{"formula": "monoclinic MgCdO2", "sg": "#8", "case": "magnesium on the cadmium site, Wyckoff position 2a at (0.75, 0, 0.23), chemical potentials most favourable to the defect", "xc": "r2SCAN with HSE06 band edges", "charge-state 0 formation energy (EF at the VB maximum) [eV]": 0.20}
{"formula": "rhombohedral CdSnF6", "sg": "#148", "case": "niobium incorporated on the tin sublattice, at the allowed chemical potentials that minimize its formation energy", "xc": "r2SCAN with HSE06 band edges", "remark": "further charges may be stable", "charge-state +1 formation energy (EF at the VB maximum) [eV]": -4.66, "charge-state 0 formation energy (EF at the VB maximum) [eV]": 0.94}
{"formula": "monoclinic V2O5", "sg": "#12", "case": "molybdenum incorporated on the vanadium sublattice, μi fixed by the host's decomposition phases", "xc": "r2SCAN+rVV10 with HSE06 band edges", "remark": "further charges may be stable", "charge-state +1 formation energy (EF at the VB maximum) [eV]": -2.14, "charge-state 0 formation energy (EF at the VB maximum) [eV]": 0.42}
{"formula": "cubic MgCd3Te4", "sg": "#215", "case": "native cadmium interstitial, at the allowed chemical potentials that minimize its formation energy", "xc": "r2SCAN+rVV10 with HSE06 band edges", "remark": "further charges may be stable", "charge-state +2 formation energy (EF at the VB maximum) [eV]": -1.02, "charge-state +1 formation energy (EF at the VB maximum) [eV]": 0.58, "charge-state 0 formation energy (EF at the VB maximum) [eV]": 2.12}
{"formula": "trigonal LaPdSbO6", "sg": "#149", "case": "iron incorporated on the antimony sublattice, μi fixed by the host's decomposition phases", "xc": "r2SCAN with HSE06 band edges", "charge-state +1 formation energy (EF at the VB maximum) [eV]": -0.16, "charge-state 0 formation energy (EF at the VB maximum) [eV]": 0.78, "charge-state -1 formation energy (EF at the VB maximum) [eV]": 3.19, "charge-state -2 formation energy (EF at the VB maximum) [eV]": 5.91, "charge-state -3 formation energy (EF at the VB maximum) [eV]": 10.02}
{"formula": "BaAlNbO5", "sg": "C2/c", "case": "Si on Al's site, in the growth that favours it most", "xc": "r2SCAN with HSE06 band edges", "remark": "further charges may be stable", "charge-state 0 formation energy (EF at the VB maximum) [eV]": 0.36}
{"formula": "La2O2Se", "sg": "P-3m1", "case": "V on La's site, in the growth that favours it most", "xc": "r2SCAN with HSE06 band edges", "charge-state +2 formation energy (EF at the VB maximum) [eV]": -1.35, "charge-state +1 formation energy (EF at the VB maximum) [eV]": -0.13, "charge-state 0 formation energy (EF at the VB maximum) [eV]": 1.60}
{"formula": "orthorhombic W2O3(PO4)2", "sg": "#62", "case": "chlorine incorporated on the oxygen sublattice, 4c site (0.49, 0.25, 0.11), most favorable growth conditions for this defect", "xc": "r2SCAN with HSE06 band edges", "remark": "further charges may be stable", "charge-state 0 formation energy (EF at the VB maximum) [eV]": 0.21}
{"formula": "SnGeO4", "sg": "Cmmm", "case": "Sb on Sn's site, in the growth that favours it most", "xc": "r2SCAN with HSE06 band edges", "remark": "further charges may be stable", "charge-state 0 formation energy (EF at the VB maximum) [eV]": 0.32}
{"formula": "monoclinic Ca2PtSnO6", "sg": "#14", "case": "aluminum incorporated on the tin sublattice, at the allowed chemical potentials that minimize its formation energy", "xc": "r2SCAN with HSE06 band edges", "remark": "further charges may be stable", "charge-state 0 formation energy (EF at the VB maximum) [eV]": 1.51}
{"formula": "B-Nb2O5", "case": "silicon incorporated on the niobium sublattice, at the allowed chemical potentials that minimize its formation energy", "xc": "r2SCAN with HSE06 band edges", "charge-state +3 formation energy (EF at the VB maximum) [eV]": -1.96, "charge-state +2 formation energy (EF at the VB maximum) [eV]": 0.56, "charge-state +1 formation energy (EF at the VB maximum) [eV]": 2.01, "charge-state 0 formation energy (EF at the VB maximum) [eV]": 3.31, "charge-state -1 formation energy (EF at the VB maximum) [eV]": 4.54}
{"formula": "Ba4Nb2TeO12", "sg": "R3m", "case": "Fe on Nb's site, site 3a at 0 0 0.29, in the growth that favours it most", "xc": "r2SCAN with HSE06 band edges", "charge-state 0 formation energy (EF at the VB maximum) [eV]": 2.09, "charge-state -1 formation energy (EF at the VB maximum) [eV]": 3.56, "charge-state -2 formation energy (EF at the VB maximum) [eV]": 5.07, "charge-state -3 formation energy (EF at the VB maximum) [eV]": 8.58, "charge-state -4 formation energy (EF at the VB maximum) [eV]": 11.30}
{"formula": "tetragonal Sc2WO6", "sg": "#136", "case": "vacant tungsten site, at the allowed chemical potentials that minimize its formation energy", "xc": "r2SCAN with HSE06 band edges", "charge-state +1 formation energy (EF at the VB maximum) [eV]": 8.49, "charge-state -1 formation energy (EF at the VB maximum) [eV]": 11.37}
{"formula": "cubic In3GaO6", "sg": "#206", "case": "native indium interstitial, at the allowed chemical potentials that minimize its formation energy", "xc": "r2SCAN with HSE06 band edges", "charge-state +2 formation energy (EF at the VB maximum) [eV]": -1.50}
{"formula": "Hf2ON2", "sg": "I4/mmm", "case": "N on O's site, in the growth that favours it most", "xc": "r2SCAN with HSE06 band edges", "charge-state 0 formation energy (EF at the VB maximum) [eV]": 2.27, "charge-state -1 formation energy (EF at the VB maximum) [eV]": 3.08}
{"formula": "BaNbSbO6", "sg": "P-31c", "case": "Sb on Nb's site, in the growth that favours it most", "xc": "r2SCAN with HSE06 band edges", "remark": "Its formation energy is below zero at every Fermi level, so either the crystal takes up this defect in bulk, or a competing phase that would limit it isn't listed", "charge-state 0 formation energy (EF at the VB maximum) [eV]": -0.49}
{"formula": "monoclinic C12H6Li2O4", "sg": "#14", "case": "fluorine incorporated on the oxygen sublattice, Wyckoff position 4e at (0.1, 0.67, 0.57), chemical potentials fixed by the host's decomposition products", "xc": "r2SCAN+rVV10 with HSE06 band edges", "remark": "further charges may be stable", "charge-state +1 formation energy (EF at the VB maximum) [eV]": 0.57}
{"formula": "4H-SiC", "sg": "P63mc", "case": "interstitial Cu, in the growth that favours it most", "xc": "r2SCAN with HSE06 band edges", "charge-state +1 formation energy (EF at the VB maximum) [eV]": 3.23}
{"formula": "monoclinic Sr2NbN3", "sg": "#15", "case": "vacant niobium site, at the allowed chemical potentials that minimize its formation energy", "xc": "r2SCAN with HSE06 band edges", "remark": "further charges may be stable", "charge-state -3 formation energy (EF at the VB maximum) [eV]": 11.33}
{"formula": "stibnite Sb2S3", "case": "chromium incorporated on the antimony sublattice, 4c site (0.35, 0.25, 0.97), most favorable growth conditions for this defect", "xc": "r2SCAN+rVV10 with HSE06 band edges", "charge-state 0 formation energy (EF at the VB maximum) [eV]": 0.86, "charge-state -1 formation energy (EF at the VB maximum) [eV]": 2.23}
{"formula": "Mg3WO6", "sg": "R-3", "case": "W vacancy, site 3b at 0 0 0.5, in the growth that favours it most", "xc": "r2SCAN with HSE06 band edges", "charge-state -4 formation energy (EF at the VB maximum) [eV]": 19.55, "charge-state -5 formation energy (EF at the VB maximum) [eV]": 22.93}
{"formula": "BaBPO5", "sg": "P3221", "case": "C on O's site, site 6c at 0.14 0.32 0.96, in the growth that favours it most", "xc": "r2SCAN with HSE06 band edges", "charge-state +2 formation energy (EF at the VB maximum) [eV]": -0.41}
{"formula": "Li4TaNb3O12", "sg": "R3", "case": "Ta on Nb's site, site 3a at 0 0 0.11, in the growth that favours it most", "xc": "r2SCAN with HSE06 band edges", "remark": "further charges may be stable", "charge-state +4 formation energy (EF at the VB maximum) [eV]": -3.67, "charge-state +3 formation energy (EF at the VB maximum) [eV]": -2.70, "charge-state +2 formation energy (EF at the VB maximum) [eV]": -1.81, "charge-state 0 formation energy (EF at the VB maximum) [eV]": -0.02}
{"formula": "majindeite (Mg2Mo3O8)", "case": "molybdenum on the magnesium site, 2b position, (x, y, z) = (1/3, 2/3, 0.44), growth chemical potentials giving the defect its lowest E_form", "xc": "r2SCAN with HSE06 band edges", "remark": "further charges may be stable", "charge-state 0 formation energy (EF at the VB maximum) [eV]": 0.71}
{"formula": "rhombohedral Na2Ta4O11", "sg": "#167", "case": "native tantalum interstitial, at the allowed chemical potentials that minimize its formation energy", "xc": "r2SCAN with HSE06 band edges", "remark": "further charges may be stable", "charge-state +1 formation energy (EF at the VB maximum) [eV]": 0.59}
{"formula": "sillenite-type Bi12GeO20", "case": "vanadium incorporated on the germanium sublattice, at the allowed chemical potentials that minimize its formation energy", "xc": "r2SCAN with HSE06 band edges", "remark": "further charges may be stable", "charge-state 0 formation energy (EF at the VB maximum) [eV]": 0.18}
{"formula": "monoclinic Ba2Y2O5", "sg": "#12", "case": "potassium incorporated on the barium sublattice, at the allowed chemical potentials that minimize its formation energy", "xc": "r2SCAN with HSE06 band edges", "charge-state 0 formation energy (EF at the VB maximum) [eV]": 0.85}
{"formula": "alpha-Mg2V2O7", "sg": "P21/c", "case": "interstitial O, in the growth that favours it most", "xc": "r2SCAN with HSE06 band edges", "charge-state +2 formation energy (EF at the VB maximum) [eV]": -0.96}
{"formula": "monoclinic Bi2Si2O7", "sg": "#12", "case": "lead incorporated on the bismuth sublattice, at the allowed chemical potentials that minimize its formation energy", "xc": "r2SCAN with HSE06 band edges", "charge-state +1 formation energy (EF at the VB maximum) [eV]": -0.22}
{"formula": "zircon-type ScVO4", "sg": "I41/amd", "case": "Cr on Sc's site, in the growth that favours it most", "xc": "r2SCAN with HSE06 band edges", "charge-state +1 formation energy (EF at the VB maximum) [eV]": -0.03}
{"formula": "monoclinic GaVO4", "sg": "#12", "case": "chlorine incorporated on the oxygen sublattice, Wyckoff position 4i (0.14, 0, 1.0), at the chemical potential limit that most favours the defect", "xc": "r2SCAN with HSE06 band edges", "remark": "further charges may be stable", "charge-state +1 formation energy (EF at the VB maximum) [eV]": -0.68}
{"formula": "tetragonal DyNbO4", "case": "native niobium interstitial, at the allowed chemical potentials that minimize its formation energy", "xc": "r2SCAN with HSE06 band edges", "charge-state -1 formation energy (EF at the VB maximum) [eV]": 8.09}